A Fe dopant on an Al site (FeAl) in AlN (aluminum nitride) was studied in HSE06, where its transition level ε(+1/0) measured from the VBM equals 0.40 eV, its transition level ε(+1/0) measured down from the CBM equals 5.20 eV, its transition level ε(0/-1) measured from the VBM equals 3.30 eV and its transition level ε(0/-1) measured down from the CBM equals 2.30 eV. In the lab, AlN (P63mc) shows a defect level above the valence band of 3 eV (polycrystal, for Fe, acceptor, (-/0) transition, Al site, PL excitation spectroscopy).

Within r2SCAN, the (1 0 0) face of monoclinic CsVO2(SeO3) in No. 4 (terminated by Cs over O, O, a half layer of O, V and Se) is found to have an occupied surface-state level above the bulk VBM of 0.21 eV and a scalar surface stress ½ Tr f (positive if tensile) of 0.0 N/m.

Within r2SCAN with HSE06 band edges, Zr on Sc's site in SrSc2F8 in C2/m (remark: further charges may be stable) is found to have a PL band width W(300 K) for hole capture by the 0 state of 0.73 eV.

A missing Si atom (VSi) in α-silicon nitride (Wyckoff position 6c at (0.08, 0.51, 0)) was studied in HSE06 (remark: further charges may be stable), where its PL band width W(300 K) for hole capture by the -3 state equals 0.91 eV.

Within r2SCAN+rVV10 with HSE06 band edges, interstitial Te (Te_i) in orthorhombic LaYTe3 in No. 63 (in the growth limit that most favours this defect) (remark: further charges may be stable) is found to have a formation energy E_f of the defect with charge 0 for a Fermi level at the top of the valence band of 2.04 eV and a formation energy E_f of the defect with charge -2 for a Fermi level at the top of the valence band of 3.38 eV.

The (10-11) face of rhombohedral ZrNbC2 in No. 166 (terminated by a half layer of Zr over C) was studied in r2SCAN, where its surface energy equals 2.8 J m⁻².

Within HSE06, the (0 1 1) face of monoclinic Cs(NH3)OH in No. 14 (terminated by H over 2 H (out of 3 H), H (out of 3 H) and NO, from the bulk band edges) is found to have an electron affinity χ of -0.6 eV.

Within HSE06, a Mo dopant on a C site (MoC) in 4H-silicon carbide (2b position, fractional coordinates 1/3, 2/3, 0.44) (remark: further charges may be stable) is found to have a transition level ε(+3/+2) measured from the VBM of 0.41 eV, a transition level ε(+3/+2) measured down from the CBM of 2.73 eV, a transition level ε(+2/+1) measured from the VBM of 1.24 eV, a transition level ε(+2/+1) measured down from the CBM of 1.90 eV, a transition level ε(+1/0) measured from the VBM of 1.71 eV and a transition level ε(+1/0) measured down from the CBM of 1.44 eV.

triclinic LaVSe4 in No. 2 was studied in r2SCAN+rVV10, where its exfoliation energy (E_exf) equals 16.3 meV/Å^2, its E_exfol/atom equals 66 meV/atom, its monolayer ionization energy equals 6.34 eV and its monolayer electron affinity χ equals 5.05 eV.

The (101) surface of CuAgGa4 in P4/mmm (ending in Ga over Ga and CuAg) was studied in r2SCAN, where its E_vac − EF equals 4.4 eV.

The (1 0 0) face of monoclinic Ge3SeS2 in No. 11 (terminated by Ge over Se and GeS, from the bulk band edges) was studied in HSE06, where its electron affinity χ equals 3.7 eV.

The (0 1 0) face of triclinic C16H12CdN10S2 in No. 2 (terminated by N over C and S, from the bulk band edges) was studied in r2SCAN+rVV10, where its electron affinity χ equals 3.8 eV.

Within r2SCAN, the (1 1 1) face of NaCl-type holmium monoselenide (terminated by Se over Ho and, on the other side, terminated by Ho over Se) is found to have a mean specific surface energy of 1.04 J m⁻² and an average of the principal surface stresses (mean of both faces, tension positive) of 0.8 N/m.

Within r2SCAN with HSE06 band edges, a missing vanadium atom (Va_V) in orthorhombic Ca2VO4Cl in No. 57 (in the growth limit that most favours this defect) (remark: further charges may be stable) is found to have a formation energy E_f of the defect with charge -4 for a Fermi level at the top of the valence band of 18.88 eV and a formation energy E_f of the defect with charge -5 for a Fermi level at the top of the valence band of 23.62 eV.

Within r2SCAN with HSE06 band edges, an Al dopant on a Si site (AlSi) in cubic Ru2HfSi in No. 225 (in the growth limit that most favours this defect) (remark: Its formation energy is below zero at every Fermi level, so either the crystal takes up this defect in bulk, or a competing phase that would limit it isn't listed) is found to have a midgap formation energy of -1.09 eV.

Sr(H2SO4)(HSO4)2 in P-1 was studied in HSE06, where its calculated electronic band gap of a single layer equals 8.10 eV.

The (0 2 1) face of B33 HfNi (terminated by a half layer of Ni over Ni) was studied in r2SCAN, where its E_vac − EF equals 4.3 eV.

Within r2SCAN+rVV10, orthorhombic Ta2PdSe5 in No. 63 is found to have an exfoliation energy (E_exf) of 20.6 meV/Å^2, an E_exfol/atom of 73 meV/atom, a work function W of the 2D sheet of 5.16 eV, a single-layer thickness (outermost atoms, center to center) of 4.72 Å and a layer strain upon isolation from the bulk of 0.0 %.

Within HSE06, rhombohedral Ge2O3 in No. 148 is found to have a calculated electronic band gap of a single layer of 5.03 eV.

Within r2SCAN, the (1 0 1) face of tetragonal Cd3SiO5 (tricadmium silicate) in No. 129 (terminated by a half layer of Cd over 2 O, from the bulk band edges) is found to have an IP of 6.3 eV.

The (1 1 1) face of cubic CoNi3Si8 in No. 221 (terminated by 4 Si over CoNi3) was studied in r2SCAN, where its E_vac − EF equals 4.8 eV.

Within r2SCAN with HSE06 band edges, a F dopant on a S site (FS) in trigonal ordered ZnSe0.5S0.5 in No. 156 (in the growth limit that most favours this defect) is found to have a midgap formation energy of 1.14 eV.

The (0 1 -1) face of triclinic C10H18Cu2N4O10 in No. 2 (terminated by H (out of H2O2) over O (out of NHO), H, a half layer of H, H, N, NH (out of NHO), Cu, HO2 (out of H2O2) and H) was studied in r2SCAN+rVV10, where its magnetic moment within the atomic spheres of the uppermost Cu atoms equals 0.64 μB.

Within r2SCAN, the (0 1 0) face of orthorhombic Ca2AuN in No. 63 (terminated by Au over Ca) is found to have a surface energy of 0.6 J m⁻².